DFT results

Q: What does ωB97M-V/SMD//B3LYP-D4 give for the oxidative attack of the aqueous HO<sub>2</sub>⁻ ion on the Si–Ge bond of Si(OSiH<sub>3</sub>)<sub>3</sub>-GeH<sub>3</sub> (a model cluster for SiGe covered by its native oxide) (explicit solvation by 3 extra waters, 1 molar etchant, oxidation in more than one elementary step) (remark: this method missed its lab check; no saddle was found, so a constrained structure stands in for it)?
A: The electronic energy of the first transition state relative to the separated reactants (Si-O forms) is -32.0 kJ/mol.

Q: What does ωB97M-V/SMD//B3LYP-D4 give for the aqueous In–As oxidation reaction between H<sub>2</sub>O<sub>2</sub> and the In(OH)<sub>2</sub>(H<sub>2</sub>O)–AsH<sub>2</sub> molecular cluster model of InAs (explicit solvation by 3 extra waters, 1 molar etchant, oxidation in more than one elementary step) (remark: this method missed its lab check; probably too high, as this functional overestimates saddles with a long O-O bond; includes the metal's uptake of water; the metal may hold too few waters)?
A: The electronic energy of the first transition state relative to the separated reactants (As-O forms, O-O breaks and 2 H transfers) is 59.6 kJ/mol.